TASK run on S vacancy near the interface of amorphous HfO2 on monolayer WS2, 1.5 Å into the monolayer WS2 from interface 1 (remark: one site in one model; the same calculation in HSE06 missed its lab check) finished: Et − EV (0/-1, ML WS2) = 1.54 eV